Formula, Space group, Functional, Electronic DOS in a window of about ±0.4 eV centered on the Fermi energy [states/eV per atom]
Sn9Y2Sr, No. 123, PBEsol, 0.471